Calculated properties

SnMg₂GeO₆ in R3, neutral Ge vacancy defect (Vac(Ge)), supercell of 40 atoms
functional: r2SCAN
net spin moment of the cell: 4 μB
largest spin moment on one atom: 0.546 μB

Sn₂GeSiO₈ in Cmm2, (0 1 0) surface, 9.6 Å thin film
functional: PBE
remark: doubtful: it includes the strain energy of another functional's geometry
surface energy: 0.93 J/m2

YNaOS in P3m1, (11-20) surface, 8.5 Å film
functional: PBEsol
mean distance to the nearest neighbour: 2.184 Å
distance between the film's outermost nuclei: 6.599 Å
shortest distance between two atoms: 1.891 Å

NbTaInLiN₄ in F222
functional: WC
remark: doubtful: it includes the strain energy of another functional's geometry
energy of mixing from LiInTa2N4 and LiInNb2N4 in the I-4m2 structure: -6.426 meV/atom

Bi₂Mg₂Ca in P-3m1, (11-20) surface, 4.7 Å thin film
functional: PBEsol
electron affinity: 3.31 eV

Ge₂SnSiO₈ in P1
functional: LDA
volume: 15.4 Å³/atom

IrMn₃ in P6₃/mmc, (0001) surface, 4.0 Å thin film
functional: PBE
remark: doubtful: it includes the strain energy of another functional's geometry
surface energy: 2.51 J/m2

NiPtTi₂Si₂ in Pmn2₁, Ag replacing Pt (Ag(Pt)), sublattice concentration 1/4
functional: r²SCAN+SOC
density of states within about 0.4 eV of the Fermi level: 0.499 states/eV per atom